Calculated properties

KPb2SbTe4 (space group Imma)
functional: a learned potential, harmonic, on a structure that the potential relaxed and DFT didn't
lowest zone-center optical phonon frequency (MLIP, imaginary shown as negative): -101 1/cm
highest zone-centre mode wavenumber from an ML force field neglecting LO/TO splitting: 178 1/cm
lowest phonon frequency at cell-doubling wavevectors from a machine-learning potential (negative if imaginary): -92 1/cm
MLIP minimum phonon frequency ω_min (negative if imaginary, otherwise 0): -101 1/cm
maximum phonon frequency (machine-learning potential): 180 1/cm

cubic Ru₃SnC (space group Pm3̄m, no. 221)
functional: r²SCAN
calculated density: 10.72 g/cm3
decomposition energy (negative if stable): 104 meV/atom
cohesive energy (E_coh): 5.90 eV/atom
density of states at the Fermi level: 0.26 per eV per atom

TlInTeS (space group R3m)
functional: r²SCAN
formation energy from the elements: -0.50 eV/atom

monoclinic Ba(ClO₂)₂ (space group C2/m, no. 12)
functional: DD-r2SCANH with spin-orbit coupling
calculated energy band gap: 6.47 eV